{"compound": "Cu", "space_group": "Fm-3m", "system": "osmium replacing copper at the 60-degree (1/2)⟨110⟩ dislocation, slip vector 1/2⟨110⟩ on (111), line sense along ⟨110⟩, one defect per 7.6 Å of dislocation length", "method": "r2SCAN on PBEsol geometries", "remark": "this method missed its lab check", "binding energy to the dislocation (positive if they attract) [eV]": 0.06}
{"compound": "Ta", "space_group": "Im-3m", "system": "S_i at the ⟨100⟩ edge dislocation, b = ⟨100⟩, line direction ⟨011⟩, slip plane (011), defect spacing of 9.3 Å along the line", "method": "RPBE on PBEsol geometries", "remark": "the same calculation in r2SCAN missed its lab check", "binding energy to the dislocation (positive if they attract) [eV]": 2.58}
{"compound": "GaAs (gallium arsenide)", "space_group": "F-43m", "system": "Cu_Ga at the Ga core of the perfect 60° dislocation, Burgers vector 1/2⟨110⟩, line along ⟨110⟩, glide plane (111), core structure: glide set, with a 5/7 ring and a single period, one defect per 16.0 Å of line", "method": "r2SCAN meta-GGA", "remark": "this method missed its lab check in Si", "binding energy to the dislocation (positive if they attract, Fermi level 0.16 eV above the valence band) [eV]": 1.04, "binding energy to the dislocation (positive if they attract, Fermi level 0.72 eV above the valence band) [eV]": 0.68}
{"compound": "AlP (aluminum phosphide)", "space_group": "F-43m", "system": "Al-site Mg at the 30° P-core Shockley partial, Burgers vector 1/6⟨112⟩, line along ⟨110⟩, glide plane (111), core structure: glide set, with its core atoms paired along the line, one defect per 15.5 Å of line", "method": "HSE06 on r2SCAN geometries", "remark": "the same calculation in r2SCAN missed its lab check in Si; includes the potential of a charged line, which depends on the cell", "binding energy to the dislocation (positive if they attract, Fermi level 1.08 eV above the valence band) [eV]": 0.65, "binding energy to the dislocation (positive if they attract, Fermi level 1.72 eV above the valence band) [eV]": 0.65}
{"compound": "GaP (gallium phosphide)", "space_group": "F-43m", "system": "Li interstitial at the P-core 90° Shockley partial dislocation, Burgers vector 1/6⟨112⟩, line along ⟨110⟩, glide plane (111), core structure: glide set, with the double-period reconstruction, one defect per 15.4 Å of line", "method": "HSE06 on r2SCAN geometries", "remark": "the same calculation in r2SCAN missed its lab check in Si; includes the potential of a charged line, which depends on the cell", "binding energy to the dislocation (positive if they attract, Fermi level 0.52 eV above the valence band) [eV]": -0.07, "binding energy to the dislocation (positive if they attract, Fermi level 1.48 eV above the valence band) [eV]": 1.36}
{"compound": "BN", "space_group": "F-43m", "system": "H interstitial at the perfect screw (0°) dislocation, 1/2⟨110⟩ Burgers vector, ⟨110⟩ line direction, most stable core configuration found, defect spacing 10.2 Å along the line", "method": "HSE06 on r2SCAN geometries", "remark": "the same calculation in r2SCAN missed its lab check in Si", "binding energy to the dislocation (positive if they attract, charge +1) [eV]": 2.93, "binding energy to the dislocation (positive if they attract, charge 0) [eV]": 3.89, "binding energy to the dislocation (positive if they attract, charge -1) [eV]": 4.52}
{"compound": "Ge", "space_group": "Fd-3m", "system": "Se on Ge's site at the 90° Shockley partial, Burgers vector 1/6⟨112⟩, line along ⟨110⟩, glide plane (111), core structure: glide set, with the double-period reconstruction, one defect per 16.1 Å of line", "method": "dielectric-dependent r2SCAN hybrid on r2SCAN geometries", "remark": "the same calculation in r2SCAN missed its lab check in Si; an electronic state is unsure", "binding energy to the dislocation (positive if they attract, Fermi level at mid-gap, charge 0 at the core and +1 in the bulk) [eV]": 1.14}
{"compound": "GaN", "space_group": "P63mc", "system": "Cu on Ga's site at the threading edge (a-type) dislocation, Burgers vector 1/3⟨11-20⟩, line along [0001], glide plane (1-100), core structure: 5/7 ring, one defect per 10.4 Å of line", "method": "r2SCAN meta-GGA", "remark": "this method missed its lab check in Si", "binding energy to the dislocation (positive if they attract, Fermi level 1.14 eV above the valence band) [eV]": 2.59, "binding energy to the dislocation (positive if they attract, Fermi level 1.99 eV above the valence band) [eV]": 1.72}